{"compound": "monolayer of MoS2, then modified (S replaced by O: 2.9 per nm²)", "system": "recoil ejection of MoO from the surface, kick along the outward normal to the group MoO as a whole with ligands that it shared with its neighbours, which has 4 Mo-S, 1 Mo-O and 2 O-Mo bonds to the surface and whose Mo lies 1.66 Å below the highest atom, 1.40 nm² cell at 0 K, one trajectory after a recoil of 19.29 eV, the departing fragment being the kicked atoms with any ligands that hung on them, less any that have broken away", "method": "r2SCAN molecular dynamics", "magnetic moment within the departing fragment's atomic spheres (at 95.3 fs) [μB]": 1.63, "magnetic moment within the departing fragment's atomic spheres (at 118.99 fs) [μB]": 1.28, "magnetic moment within the departing fragment's atomic spheres (at 144.76 fs) [μB]": 1.36, "magnetic moment within the departing fragment's atomic spheres (at 183.36 fs) [μB]": 1.20, "magnetic moment within the departing fragment's atomic spheres (at 220.67 fs) [μB]": 1.35}
{"compound": "amorphous HfO2 with 6.7 OH per nm², then modified (added HCl: 0.8 per nm²)", "system": "recoil ejection of HfCl from the surface, outward-normal kick to HfCl (6× Hf-O surface bonds, Hf at −3.26 Å relative to the highest atom), 1.19 nm² cell area, 0 K, one trajectory, 20.41 eV recoil, fragment comprising the kicked atoms and ligands that remained bound to them, less any that dissociated", "method": "r2SCAN molecular dynamics", "remark": "may be off, as the trajectory didn't conserve energy well; a learned potential made the glass", "magnetic moment within the departing fragment's atomic spheres (at 125.8 fs) [μB]": 0.00, "magnetic moment within the departing fragment's atomic spheres (at 154.3 fs) [μB]": 0.00, "magnetic moment within the departing fragment's atomic spheres (at 182.8 fs) [μB]": 0.00, "magnetic moment within the departing fragment's atomic spheres (at 212.8 fs) [μB]": 0.00, "magnetic moment within the departing fragment's atomic spheres (at 245.8 fs) [μB]": 0.00, "magnetic moment within the departing fragment's atomic spheres (at 283.3 fs) [μB]": 0.00}
{"compound": "α-quartz SiO2(0001) with 9.7 geminal silanols per nm², then OH replaced by Cl at 6.3 per nm²", "system": "recoil ejection of SiCl2 from the surface, outward-normal kick to SiCl2 (2× Si-O surface bonds, Si at −3.86 Å relative to the highest atom), 1.44 nm² cell area, 0 K, one trajectory, 27.9 eV recoil, fragment comprising the kicked atoms and ligands that remained bound to them, less any that dissociated", "method": "r2SCAN molecular dynamics", "magnetic moment within the departing fragment's atomic spheres (at 7.34 fs) [μB]": 0.00, "magnetic moment within the departing fragment's atomic spheres (at 14.81 fs) [μB]": 0.00, "magnetic moment within the departing fragment's atomic spheres (at 22.57 fs) [μB]": 0.00, "magnetic moment within the departing fragment's atomic spheres (at 32.3 fs) [μB]": 0.00, "magnetic moment within the departing fragment's atomic spheres (at 44.27 fs) [μB]": 0.03, "magnetic moment within the departing fragment's atomic spheres (at 54.77 fs) [μB]": 0.42}
{"compound": "rearranged amorphous InGaZnO4 with OH, then modified by adding 1.7 HCl per nm²", "system": "recoil ejection of GaCl from the surface, outward-normal kick to GaCl (3× Ga-O surface bonds, Ga at −1.71 Å relative to the highest atom), 1.16 nm² cell area, 0 K, one trajectory, 9.045 eV recoil, fragment comprising the kicked atoms and ligands that remained bound to them, less any that dissociated", "method": "r2SCAN molecular dynamics", "remark": "may be off, as the trajectory didn't conserve energy well; a learned potential made the glass", "magnetic moment within the departing fragment's atomic spheres (at 13.3 fs) [μB]": 0.00, "magnetic moment within the departing fragment's atomic spheres (at 26.8 fs) [μB]": 0.00, "magnetic moment within the departing fragment's atomic spheres (at 44.8 fs) [μB]": 0.00, "magnetic moment within the departing fragment's atomic spheres (at 68.8 fs) [μB]": 0.00, "magnetic moment within the departing fragment's atomic spheres (at 100.3 fs) [μB]": 0.00, "magnetic moment within the departing fragment's atomic spheres (at 139.3 fs) [μB]": 0.00}